Simulation summary

beta-silicon carbide, magnesium atom occupying a carbon lattice site (Mg_C), q = +1, S = 1/2, Mg displaced into an interstitial-vacancy-like configuration / DFT-HSE06 (remark: rough, as its electronic state depends on the k-points) / on-site force constant of Mg (softest direction) 11.4 eV/Å² / on-site force constant of Mg (intermediate direction) 19.9 eV/Å² / on-site force constant of Mg (stiffest direction) 21.4 eV/Å²